HSE run on rutile tin dioxide, Cd_Sn center, charge 0, spin 1, about D2h symmetry, nucleus: Sn with 6 O at 2.06 Å, 3.72 Å from the atom with the most spin, mean of 4 alike (remark: the isotropic part lacks core polarization) finished: isotropic ¹¹⁹Sn hyperfine coupling a = 9.29 MHz, axial ¹¹⁹Sn hyperfine coupling b (A∥ = a + 2b) = -0.25 MHz